- amorphous In-Ga oxide (In:Ga = 1:1), O atom (bonded to 2 In and 1 Ga; 2.57 Å from the defect) at two interstitial H from a split H2 (charge 0; as one H on metal and a hydroxyl; the metals nearest to either H are In at 1.8 Å, Ga at 2.3 Å, In at 2.7 Å, In at 2.7 Å and In at 2.8 Å): r2SCAN meta-GGA (remark: such values missed their lab check; a learned potential made the glass) ¹⁷O quadrupolar coupling constant C_Q 5.42 MHz, quadrupolar asymmetry 0.70
- ZrN [Fm-3m], Rh migration by the vacancy mechanism, on Zr's site, paired with a vacancy of Zr, rich limits set by the pure elements or spontaneous vacancies, ignoring other compounds: r2SCAN meta-GGA (remark: this method missed its lab check; diffusion in real samples may be far faster) Ea for diffusion, equilibrium cv, Zr-rich 4.82 eV, Ea for diffusion, equilibrium cv, N-rich 2.61 eV
- amorphous 3:1:1 indium-gallium-zinc oxide, In atom (bonded to 5 O; 2.90 Å from the defect) at interstitial H (charge -1; as a hydroxyl; nearest metals Zn at 2.6 Å, In at 2.9 Å, In at 2.9 Å, Ga at 3.0 Å and In at 3.1 Å): HSE06 on r²SCAN geometries (remark: such values missed their lab check, which had only other elements; a learned potential made the glass; it may ionize in a larger cell; metals trap two of the electrons, and in HSE06 such forms are almost never as stable as charge +1) ¹¹⁵In NMR quadrupolar coupling parameter C_Q 246 MHz
- bond cleavage in N₂H₄* to yield NH₂NH* and H* on Rh(211) with an acetylacetonate adlayer of 1.7 ligands nm⁻², 1.78 nm² cell, acac: acetylacetonate: rev-vdW-DF2 (remark: not checked against measurements) reaction energy relative to isolated adsorbed species, without coadsorbate interactions -0.14 eV
- amorphous In2O3, In atom (bonded to 4 O; to 5 O without the defect; 2.49 Å from the defect) at an O vacancy (charge 0; the missing O was bonded to 3 In; nearest metals In at 1.9 Å, In at 2.0 Å, In at 2.3 Å, In at 2.5 Å and In at 3.4 Å): r2SCAN meta-GGA (remark: such values missed their lab check, which had only other elements; a learned potential made the glass; it may ionize in a larger cell; includes a lasting rearrangement of the glass) ¹¹⁵In NMR quadrupolar coupling parameter C_Q -137 MHz, quadrupolar asymmetry 0.53
- germanium (Ge), interstitial F atom neighboring an interstitial O atom, at the measured lattice, charge -1, Cs symmetry, local vibrational mode: the highest of 2, an asymmetric Ge-O-Ge stretch: r2SCAN meta-GGA (remark: the cell may be too small) vibrational frequency in the harmonic approximation 818 cm-1, harmonic vibrational frequency (64-site supercell, single k-point) 821 cm-1, harmonic wavenumber after ¹⁶O → ¹⁸O isotopic substitution of the defect's oxygen 776 cm-1
- tetragonal germanium oxide, O-site N neighboring O-site N, charge -1, C1 symmetry, local vibrational mode: the highest of 2: PBEsol at r²SCAN's lattice (remark: its lab check passed, but had no case like this) vibrational frequency in the harmonic approximation 912 cm-1
- bimolecular gas-phase exchange RhHCl₂ + SiH₄ → RhH₂Cl + SiH₃Cl: r²SCAN-D4//ωB97X-D3(BJ) (remark: not checked against measurements; DFT didn't confirm the whole path; the saddle lies below the separated products; part of the path wasn't followed, so the barrier may be higher) singlet TS enthalpy at 298 K with respect to the isolated reactants -104.9 kJ mol⁻¹
- the aqueous cleavage of the Ti-O bond of Ti(OH)3-OTi(OH)3 (a cluster model of TiO2) by F⁻, 3 further explicit waters, etchant at 1 mol/L, a path on which the metal first binds the new group: r²SCAN-D4/SMD//B3LYP-D4 (remark: this method missed its lab check; includes the metal's uptake of water; the metal may hold too few waters; forms with a further bridge, which can be much lower, were left out) Gibbs free energy of the first transition state (Ti-F bond formation) relative to the separated reactants at 25 °C 3.5 kJ mol⁻¹, Gibbs free energy of TS2 (Ti–O bond cleavage) relative to the separated reactants at 25 °C 26.7 kJ mol⁻¹, ΔG(separated reactants → product complex) at 25 °C 2.3 kJ mol⁻¹
- COOH adsorbed on Ru(0001) precovered with 2.0 CH2CHCHCH2 per nm², 1.02 nm² cell: optB88-vdW//rev-vdW-DF2 (remark: the same calculation in rev-vdW-DF2 missed its lab check on clean surfaces) ΔEf (vs. H₂O(g), CH₄(g), H₂(g)) 0.69 eV, change in adsorption energy relative to the clean surface (positive = weaker binding) -0.27 eV
- ferroelectric lithium metaniobate, Li-site Pt: r²SCAN with HSE06 band edges (remark: spin-orbit coupling matters here, and is left out; less sure for a partly filled d or f shell; a charge may not be stable; the carriers may be the host's own; the host's gap is unsure) (-1/-2) double acceptor level above the valence band 4.83 eV, (-1/-2) double acceptor level below the conduction band 0.20 eV
- Ga-site vacancy near the interface of Al₂O₃ on GaAs(001) terminated by Ga, 9.0 Å into the GaAs from interface 2, the lower cation-terminated (001) face of GaAs against Al2O3, at a site bonded to 4 As: HSE06 hybrid DFT (remark: one site in one model; this method missed its lab check; includes rebonding) vertical transition level relative to the valence band maximum of GaAs, q = -2 → -3 1.04 eV, structural relaxation energy after vertical charging, q = -2 to q = -3 0.30 eV, vertical transition level relative to the valence band maximum of GaAs, q = -3 → -2 0.59 eV, structural relaxation energy after vertical charging, q = -3 to q = -2 0.15 eV, configuration-coordinate difference ΔQ between the -2 and -3 charge states 4.9 amu^½ Å
- cubic yttrium(III) oxide [Ia3̄, No. 206], Y-site Fe neighboring an Y-site vacancy, lowest-energy structure on the migration pathway: r2SCAN meta-GGA (remark: a rival form or path lies close; the supercell may bias an open shell's anisotropy; not checked against measurements) lowest principal value of the elastic dipole tensor for q = -3, EF = E_VBM (positive = expansive) -1.7 eV, elastic dipole tensor, middle principal component, q = -3, EF at VBM, positive if the defect expands the lattice 2.2 eV, P1 in the -3 charge state for EF = Ev (elastic dipole principal values ordered P1 ≥ P2 ≥ P3, positive for dilatation of the crystal) 10.3 eV
- homogeneous gas-phase protolytic reaction between Ta(CH₃)Cl₄ and HCl producing TaCl₅ and CH₄: ωB97M-V//ωB97X-D3(BJ) (remark: this method missed its lab check on transition metals' reaction enthalpies) molar reaction enthalpy ΔrH at T = 298 K -126.6 kJ mol⁻¹, reaction Gibbs free energy (T = 100 °C, p = 1 bar) -118.7 kJ mol⁻¹, reaction Gibbs free energy (T = 200 °C, p = 1 bar) -116.5 kJ mol⁻¹, reaction Gibbs free energy (T = 300 °C, p = 1 bar) -114.1 kJ mol⁻¹, reaction Gibbs free energy (T = 400 °C, p = 1 bar) -111.5 kJ mol⁻¹
- hydroxylated (1̄11) surface of monoclinic HfO₂ with 2.3 terminal and 2.3 bridging OH groups per nm², surface O atom (bonded to 3 Hf, and to Zr of the adsorbate; 1.1 Å below the adsorbate-free surface's top heavy atom) beside the adsorbed product of the step O-H* + ZrCp(NMe2)3 → O-Zr(C5H5)(NMe2)2* + HNMe2, adsorbed at a surface density of 0.76 × 10¹⁴ per cm²: r²SCAN+rVV10 (remark: the product may have lower forms) shortest O–Hf bond length 2.20 Å, d_max(O–Hf) 2.29 Å, surface–adsorbate O–Zr bond length 2.23 Å
- ligand detachment on Al-terminated NiAl(100) (Al(N(CH₃)₃) → Al + N(CH₃)₃, all species adsorbed): harmonic transition-state theory on optB88-vdW//rev-vdW-DF2 (remark: the same calculation in rev-vdW-DF2 missed its lab check on barriers) log₁₀ of the forward rate constant kf (s⁻¹) at 200 °C 5.1, log₁₀ of the forward rate constant kf (s⁻¹) at 300 °C 6.6, log₁₀ of the forward rate constant kf (s⁻¹) at 400 °C 7.7, log10 kb (s⁻¹ per site, unit coverages) at 300 °C 7.1
- amorphous 3:1:2 indium-gallium-zinc oxide, hydroxyl's O at interstitial H (charge +1): r²SCAN with half a core hole (remark: such values missed their lab check; a learned potential made the glass; some sites aren't minima in HSE06; some sites include a lasting rearrangement of the glass) O K-edge XAS onset energy averaged over 29 sites (at a cross section of 0.25 Mb, broadened by 1 eV, aligned to the experimental ZnO peak) 533.50 eV, minimum O K-edge absorption onset over 29 sites (cross-section threshold 0.25 Mb, 1 eV broadening, calibrated to the measured ZnO peak) 532.54 eV, O K-edge onset (σ = 0.25 Mb, 1 eV broadening, calibrated to expt. ZnO peak, max. of 29 sites) 534.56 eV, variability (1 SD) of the O K-edge absorption threshold across 29 sites 0.46 eV, O K-edge onset for O bonded to 2 In (σ = 0.25 Mb, 1 eV broadening, calibrated to expt. ZnO peak, avg. of 3 sites) 533.41 eV, O K-edge absorption onset averaged over the 9 sites bonded to 2 In and 1 Zn (0.25 Mb threshold, 1 eV broadening, calibrated to the measured ZnO peak) 533.45 eV
- perovskite BaZrO3 with 1 Ga for Zr and 1 Nb for Zr in 8 formula units, lowest arrangement found, stress-free, space group C2/m, pseudocubic axes a ≤ b ≤ c: DFT-LDA (remark: the same calculation in PBEsol on the r2SCAN+rVV10 structure missed its lab check) optical relative permittivity parallel to a 5.01, high-frequency dielectric constant along b 5.01, high-frequency relative permittivity parallel to the c axis 5.00
- Co(CO)₃(NO)(ads) → Co(CO)₃(ads) + NO(ads) on CoSi(100) (Co/Si termination, Co precoverage 20.5 nm⁻²), surface cell area 1.17 nm²: harmonic transition-state theory on r²SCAN+rVV10//rev-vdW-DF2 (remark: the same calculation in rev-vdW-DF2 missed its lab check on clean surfaces' barriers; the energy of spin polarization is rev-vdW-DF2's; an adsorbed state may be short-lived; it may split as it lands; the slab's lower magnetic state isn't used; may be too fast, as any rise to the separated fragments isn't counted) log₁₀ of the forward rate constant kf (s⁻¹) at 200 °C 11.6, log₁₀ of the forward rate constant kf (s⁻¹) at 300 °C 12.0, log₁₀ of the forward rate constant kf (s⁻¹) at 400 °C 12.3
- vanadium(III) nitride (VN) [Fm3̄m, No. 225], under uniaxial tension along [111], all other stress components relaxed: GGA-PBEsol (remark: in r2SCAN the structure is unstable, or nearly so, even before it's strained) Cauchy stress at 30% tensile strain 85.4 GPa, Cauchy stress at 32.5% tensile strain 91.6 GPa, Cauchy stress at 35% tensile strain 97.4 GPa, Cauchy stress at 37.5% tensile strain 102.7 GPa, Cauchy stress at 40% tensile strain 107.2 GPa, Cauchy stress at 42.5% tensile strain 110.4 GPa
- dititanium nitride (Ti₂N) [P4₂/mnm, No. 136], diffusion of interstitial Ar, highest-energy transition state of 3D migration, Ar with 6 Ti and 6 N neighbors, host N off-site: r2SCAN meta-GGA (remark: rough, from a coarse k-mesh) V_rel 19.1 Å3
- rutile SnO2 [P42/mnm], Zn on Sn's site next to Zn on Sn's site, charge -3, spin 1/2, about Cs symmetry: DD-PBE0 on HSE06 geometries total spin-up minus spin-down population of the O atoms 1.01 electrons, total spin-up minus spin-down population of the Sn atoms -0.01 electrons, total spin-up minus spin-down population of the Zn atoms 0.00 electrons
- antipolar Pbca phase of ZrO₂ with Al substituted on 12.5% of the cation sites and 3.12% of the O sites vacant for charge compensation, on a (001) polar-phase template at 0% epitaxial strain, in its own energetically favored orientation, one Zr₂₈Al₄O₆₂ quasirandom configuration: r2SCAN meta-GGA (remark: not checked against measurements) relative energy ΔE (vs. monoclinic film) 72.7 meV per formula unit
- amorphous SiO₂ with an OH coverage of 4.1 nm⁻², etch step (*O)2Si(OH)2 + HF(g) + H2O(g) → (*O)SiF(OH)2 + *OH + H2O(g) (HF breaking the Si-O back bond, with H2O as the proton's relay), 1.45 nm² cell, Si site starting with 1.60, 1.63, 1.64 and 1.64 Å bonds to O: ωB97M-V//r²SCAN+rVV10 with a CCSD(T) cluster correction (remark: not checked against measurements; one patch of a glass that a learned potential made; one site of one small amorphous model; the surface is metastable, as it has a lower form) pre-reaction coadsorption energy of both molecules, negative when bound -1.23 eV, energy change of reaction, separated reactants to products after desorption -0.49 eV, reaction energy from the separated reactants to the adsorbed products, before desorption -1.09 eV
- amorphous InGaO_x (In/Ga = 3/1), O atom (bonded to 4 In; to 3 In without the defect; 3.42 Å from the defect) at interstitial H (charge -1; as H on metal; nearest metals In at 1.9 Å, In at 1.9 Å, In at 2.4 Å, In at 3.1 Å and In at 3.2 Å): r2SCAN meta-GGA (remark: not checked against measurements; a learned potential made the glass; usually not the lowest form at this charge; without the cell's charged background, about 0.2 eV higher per unit of positive charge; with the core hole its sign may differ) initial-state O 1s binding energy relative to the average for oxygen in the defect-free film -0.45 eV, change in the atom's initial-state O 1s binding energy on introducing the defect -0.28 eV
- cleavage of the Si–O bond of Si(OSiH₃)(CH₃)₂–OSiH₃, a molecular model of a low-κ organosilicate dielectric, by HF together with H₃PO₄ in water, reactants plus 3 explicit H2O, preformed etchant complex conc. 1 M, associative mechanism: r²SCAN-D4/SMD//B3LYP-D4 (remark: this method missed its lab check; in ωB97M-V/SMD it lies below a neighboring minimum, so is no barrier from that side) G(TS2) − G(separated reactants) for Si–O bond breaking with H transfer at 25 °C 72.4 kJ mol⁻¹
- elemental silicon (Si), Se on a lattice site neighboring an interstitial Ni atom, in the q = +2 charge state: r2SCAN meta-GGA (remark: such values missed their lab check; one k-point can split like atoms by about 0.3 eV; the frozen core may make Si's shifts 10 to 20% too large) Si 2p XPS binding energy shift from the pristine host (initial-state approximation, one atom 3.6 Å away from the defect center) 0.63 eV, Si 2p XPS binding energy shift from the pristine host (initial-state approximation, one atom 3.9 Å away from the defect center) 0.55 eV, Si 2p XPS binding energy shift from the pristine host (initial-state approximation, one atom 4.0 Å away from the defect center) 0.65 eV, initial-state ΔEB(Si 2p), defective minus perfect crystal, for a single atom 4.5 Å from the defect centre (lower signed value of 2 site types there) 0.47 eV, Si 2p BE(defective) − BE(pristine), initial state only, 2-atom mean for the higher-valued of 2 kinds of site at 4.5 Å from the defect centre 0.57 eV
- SiF₃* on NbSi₂(101̄2) (Si-terminated) with 5.2 Cl per nm² pre-adsorbed, surface cell area 1.53 nm²: rev-vdW-DF2 shortest bond from adsorbate Si to surface Si 2.35 Å, d_F–Si of the adsorbed species 1.60 Å
- HBr surface species on tetragonal MoSi₂(110) with Mo and Si in the outermost layer: rev-vdW-DF2 (remark: this method missed its lab check) adsorption energy E_ads (negative = bound) -0.61 eV
- bare Ir(111), band of the symmetric C-H stretch of CH2 bonded to C and Ir (mixed with the antisymmetric C-H stretch of CH3 bonded to C; one mode per cell) at the reacting site before the step ZnEt* → Zn* + Et* (earlier: ZnEt2 dissociates at its bond to Et), 1.0 nm² cell: r²SCAN+rVV10 (remark: such values missed their lab check in r2SCAN+rVV10; noisy force constants) vibrational frequency in the harmonic approximation 3000 cm-1, anharmonicity-corrected wavenumber (Morse model) 2865 cm-1, ν̃_harm with H replaced by ²H 2180 cm-1
- amorphous GaZnO_x (Ga/Zn = 1/2), O atom (bonded to 1 Ga and 3 Zn; 3.86 Å from the defect) at interstitial H (charge +1; as a hydroxyl; nearest metals Zn at 2.5 Å, Ga at 2.5 Å, Zn at 2.6 Å, Zn at 2.9 Å and Zn at 3.1 Å): r2SCAN meta-GGA (remark: such values missed their lab check; a learned potential made the glass) ¹⁷O quadrupolar coupling constant C_Q -2.76 MHz, quadrupolar asymmetry 0.30
- bare hexagonal La₂O₃(0001), etch step *OH + *OH → *O + H2O(g) (H2O forming from OH and a neighbouring OH; once the site has reacted with 2 HCl), 1.20 nm² surface cell: rev-vdW-DF2//r²SCAN+rVV10 (remark: not checked against measurements; other bonds change too; the initial surface may have a lower form) reaction barrier 0.89 eV, reverse barrier from the adsorbed products 0.29 eV, overall barrier height (greatest energy of any state above any preceding one, desorption steps included) 1.26 eV